DFT results

Compound  System  Method  Remark  ⁷¹Ga QCC (C_Q) [MHz]  Quadrupole asymmetry parameter η
a-InGaZnO4 obtained at a quenching rate of 270 K ps⁻¹  Ga atom (bonded to 4 O; 3.65 Å from the defect) at an O vacancy holding one H (charge +1; as H on metal; the missing O was bonded to 1 In, 1 Ga and 2 Zn; nearest metals Ga at 1.9 Å, In at 2.2 Å, Zn at 2.3 Å, Zn at 2.5 Å and Zn at 3.6 Å)  DFT-r2SCAN  such values missed their lab check; a learned potential made the glass; includes a lasting rearrangement of the glass  -16.1  0.76